Calculated properties

According to r²SCAN with half a core hole, the O atom (of those within 4 Å) whose 1s level changes most at an O vacancy (charge +2) in amorphous InGaZnO_x (In/Ga/Zn molar ratio 1/1/4) (remark: such values missed their lab check; a learned potential made the glass; some sites include a lasting rearrangement of the glass) has a 1σ scatter of the O K-edge XAS center-of-gravity shift over 24 sites of 0.28 eV, a 4-site average of the K-edge NEXAFS centroid shift for O bonded to 1 Ga and 3 Zn, with respect to the same atom in the defect-free cell of -0.23 eV, an O K-edge XAS centroid shift versus the same atom in the defect-free cell, averaged over 5 sites with 1 In, 1 Ga and 1 Zn neighbours of -0.07 eV and an O K-edge XAS centroid shift versus the same atom in the defect-free cell, averaged over 4 sites with 4 Zn neighbours of -0.10 eV. At the r²SCAN+rVV10 level, a (110) slab in vacuum with 4 cation layers cleaved from bulk α-PbO₂-type TiO₂ (space group Pbcn) (Miller indices referred to a 4.5 × 5.5 × 4.9 Å cell, 3 H₂O adsorbed per 35 Å² surface cell on each side) (remark: not checked against measurements; some molecules are loosely bound and turn easily; sensitive to the arrangement of H) shows a mean Bader charge of H2O bound to no cations (at the face with the lower vacuum level) of 0.02 e. According to PBEsol on r²SCAN geometries, the recoil ejection of F from the surface of initially bare amorphous InGaZnO4, then modified (O replaced by 2 F: 0.9 per nm²) (kick along the outward normal to the F atom, which has 1 F-In and 1 F-Ga bonds to the surface and is outermost, 1.16 nm² cell at 0 K) (remark: not checked against measurements; a learned potential made the glass) has an energy cost of removing a neutral fluorine atom with all atomic positions fixed of 5.90 eV. According to harmonic transition-state theory on rev-vdW-DF2, the surface reaction RuCl₂(CO)₃* + H* ⟶ RuCl(CO)₃* + HCl* over Al-terminated RuAl(100) with 13.0 nm⁻² of preadsorbed H (slab area 1.07 × 10⁻¹⁴ cm² per cell) (remark: this method missed its lab check on clean surfaces' barriers; the layer rearranges into a higher form than its reference, and a lower one may exist; it may split as it lands; only an estimate, as no saddle converged; may be too fast, as any rise to the separated fragments isn't counted) has a common logarithm of the rate constant of the forward reaction in s⁻¹ per site, at 200 °C and unit coverages of -10.6, a common logarithm of the rate constant of the forward reaction in s⁻¹ per site, at 300 °C and unit coverages of -6.4 and a common logarithm of the rate constant of the forward reaction in s⁻¹ per site, at 400 °C and unit coverages of -3.4. At the DD-r²SCAN level, nickel on the zirconium site in monoclinic ZrO₂ [P2₁/c] (spin state with total moment 1 μB for defect charge -1 and 2 μB for defect charge -2) (remark: the host also self-traps holes; such barriers missed their lab check, and real ones can be far lower) shows an Eb (Marcus), hole capture, q = -2 of 0.04 eV. At the RPBE on rescaled rev-vdW-DF2 geometries level, atomic P on the Mo/Si-terminated tetragonal MoSi2(110) surface (lowest-energy site at a coverage of 1.9 P/nm²) (remark: the same calculation in rev-vdW-DF2 missed its lab check on pure metals) shows a phosphorus adsorption energy ΔE_ads referenced to PH₃(g) − 3/2 H₂(g) (negative values are exothermic) of -1.35 eV. At the r²SCAN level, a Ga atom (bonded to 4 O; to 5 O without the defect; 2.31 Å from the defect) at an O vacancy with one H 3.1 Å away (charge -1; as H on metal; the missing O was bonded to 3 Ga; the metals nearest to the vacant site are Ga at 1.6 Å, Ga at 2.3 Å, Ga at 2.6 Å, Ga at 3.0 Å and Zn at 3.2 Å) in amorphous InGaZnO_x (In/Ga/Zn molar ratio 1/4/1) (remark: not checked against measurements; a learned potential made the glass; it may ionize in a larger cell; metals trap two of the electrons, and in HSE06 such forms are almost never as stable as charge +1; includes a lasting rearrangement of the glass; without the cell's charged background, about 0.2 eV higher per unit of positive charge; with the core hole its sign may differ) shows an initial-state gallium 1s core-electron binding energy minus its mean value in the film without defects of 0.03 eV and an initial-state gallium 1s core-electron binding energy minus that of the same atom without the defect of 0.22 eV. According to harmonic transition-state theory on rev-vdW-DF2, *SiClF₂ → *SiClF + *F on the Si/Ti-terminated Ti₅Si₃(0001) facet (remark: this method missed its lab check on barriers; the program warned about an electronic state; no saddle was found on the path) has a log₁₀ of the forward rate constant kf (s⁻¹) at 200 °C of 8.6, a log₁₀ of the forward rate constant kf (s⁻¹) at 300 °C of 9.6, a log₁₀ of the forward rate constant kf (s⁻¹) at 400 °C of 10.2 and a log10 of the reverse rate constant in s⁻¹ at 300 °C, per site at unit coverages of 0.7. According to r²SCAN, the Al_Si defect near the interface of SiO₂ with the polar faces of Al₀.₂₅Ga₀.₇₅N (1.9 Å into the amorphous SiO2 from interface 2, the N face, (000-1), of Al0.25Ga0.75N against SiO2, at a site bonded to 1 N + 3 O, Fermi level at the VBM of Al0.25Ga0.75N, against fcc Al and Si) (remark: one site in one model; includes a wider rearrangement of the stack; not checked against measurements) has an E_f (q = +1) of 0.88 eV. According to HSE06, indium on the bismuth site in rhombohedral Bi₂Te₃ (remark: spin-orbit coupling matters here, and is left out; a charge may not be stable; this method missed its lab check) has an E(0/−1) - E_VBM of 0.84 eV, an E_CBM - E(0/−1) of 0.03 eV, an E(−1/−2) - E_VBM of 0.86 eV and an E_CBM - E(−1/−2) of 0.00 eV. According to ωB97M-V/SMD//B3LYP-D4, the reaction of HF with ScCl₂(H₂O)–OSc(OH)₂(H₂O) (model compound for Sc₂O₃) that cleaves the Sc–O linkage in aqueous solution (3 additional explicit water molecules, 1 M etchant, pathway in which the metal first binds the incoming group) (remark: this method missed its lab check; the metal has fewer neighbors than in many solids, so may react far more easily than its film; the metal may hold too few waters; ωB97M-V's barriers on metals are below measured ones; forms with a further bridge, which can be much lower, were left out) has an in vacuo electronic energy contribution to the free energy of activation at 25 °C of -47.7 kJ mol⁻¹, a ΔΔG‡_solv (continuum model, 25 °C) of 106.4 kJ mol⁻¹, a ΔZPE term of the free-energy barrier ΔG‡ at 25 °C of -2.9 kJ mol⁻¹, a thermal enthalpy contribution to ΔG‡ at 25 °C of -2.2 kJ mol⁻¹ and a −TΔ‡S (25 °C) of 3.7 kJ mol⁻¹. At the r²SCAN level, the vacancy–fluorine complex (V_{O}–F_{O}) in zircon-type HfSiO₄ (in the q = -1 charge state) shows a q_Bader(Si) for one atom 1.6 Å from the defect center of 0.85 e, a q_Bader(Hf) for one atom 1.8 Å from the defect center of 2.58 e, an average Bader charge of 4 O atoms 2.5 Å from the defect center of -1.47 e, an average Bader charge of 2 O atoms 3.1 Å from the defect center of -1.50 e, a q_Bader(Hf) for one atom 3.3 Å from the defect center of 2.74 e and a q_Bader(Hf) for one atom 3.4 Å from the defect center of 2.61 e. According to rev-vdW-DF2, Si₂Cl₆ on silicon-terminated CoSi₂(111) with a pre-existing acetylacetonate (acac) coverage of 3.4 per nm² (1.49 nm² cell, acac: acetylacetonate) (remark: the surface itself rearranges; the layer rearranges into a lower form than its reference; the layer has a lower arrangement that the search missed) has a net charge of the adsorbed species by Bader analysis of -0.04 e, an adsorbate-induced work function change of 0.16 eV and a maximum harmonic vibrational wavenumber of the adsorbate of 579 cm^-1. According to r²SCAN, vacancy-mediated migration of silicon in AuAl₂ [Fm3̄m] (replacing aluminum, with an aluminum-site vacancy as its partner) (remark: this method missed its lab check) has an activation energy for diffusion with a frozen-in vacancy concentration of 1.14 eV. According to r²SCAN+rVV10, tetragonal HfO₂:Mg,Mo (P42/nmc, 3.12% Mg and 3.12% Mo relative to all cations) (no applied stress, one SQS realization with cell contents Hf₃₀MgMoO₆₄) has an effective coordination number of Mg of 5.6, a mean bond length around Mg of 2.127 Å, an effective coordination number of Hf of 6.6, a mean bond length around Hf of 2.133 Å, an effective coordination number of Mo of 4.0 and a mean bond length around Mo of 1.800 Å. According to r²SCAN, an O atom (bonded to 1 Ga and 3 Zn at 1.84 to 2.28 Å) in non-crystalline Ga-Zn oxide of metal composition Ga:Zn = 1:2 (quenched structure 3, no defects) (remark: such values missed their lab check; a learned potential made the glass) has a ¹⁷O QCC (C_Q) of 2.43 MHz and an electric-field-gradient (EFG) asymmetry η of 0.49.